First-principles data

The reaction [C4H9S]* + Hf(MeCp)2Me2 → Me* + [C4H9S]Hf(MeCp)2Me (Hf(MeCp)2Me2 = dimethylbis(methylcyclopentadienyl)hafnium) at a full inhibitor layer of butanethiol (bound by BuSH + OH* → C4H9S* + H2O; 3.3 per nm²) on amorphous HfO₂ film surface with an areal OH density of 6.7/nm² (1.19 nm² periodic slab, gas held at 10 Pa) was studied in transition-state theory on optB88-vdW//r2SCAN+rVV10 (remark: not checked against measurements; an unconfirmed saddle; in the adsorbed product the ligand only bridges to the surface; one patch of a glass that a learned potential made; with estimated vibrations), where its lg(k_rev/s⁻¹), T = 250 °C equals 11.9. Within transition-state theory on rev-vdW-DF2//r2SCAN+rVV10, the reaction Hf(NMe2)4 → C8H23HfN4* + H* (by C-H scission; Hf(NMe2)4 = tetrakis(dimethylamido)hafnium) at a full inhibitor layer of acetylacetone (enol) (bound by Hacac → C5H7O2* + ½ H2; 2.7 per nm²) on pristine W(110) (1.48 nm² periodic slab, gas held at 10 Pa) (remark: not checked against measurements; a product has no bond to the surface, and might desorb; an unconfirmed saddle; with estimated vibrations) is found to have a lg(k_rev/s⁻¹), T = 250 °C of 3.8. Within transition-state theory on rev-vdW-DF2//r2SCAN+rVV10, the reaction O-H* + Ru(EtCp)2 → O-Ru(EtCp)* + EtCpH (Ru(EtCp)2 = bis(ethylcyclopentadienyl)ruthenium) on amorphous Al₂O₃ film surface with an areal OH density of 7.2/nm² (1.11 nm² periodic slab, gas held at 10 Pa) (remark: this method missed its lab check on sticking probabilities; one patch of a glass that a learned potential made; the slab has a lower form) is found to have a lg(k_rev/s⁻¹), T = 250 °C of 8.8 and a log10 γ (γ = reaction probability per collision) at 250 °C of -16.1. Within transition-state theory on r2SCAN+rVV10, the reaction MoCp2H2 → C10H11Mo* + H* (by C-H scission; MoCp2H2 = bis(cyclopentadienyl)dihydridomolybdenum) on bare Ru(0001) (1.01 nm² cell, gas at 10 Pa) (remark: this method missed its lab check on sticking probabilities; crowded by its periodic images) is found to have a lg(k_rev/s⁻¹), T = 250 °C of 7.4 and a log10 γ (γ = reaction probability per collision) at 250 °C of 0.0.